First-principles data

Task: estimate the GGA-PBE result for the (110) surface of TaNbRu2 (P4/mmm) (8.7 Å film).
Answer: surface energy 2.37 J/m2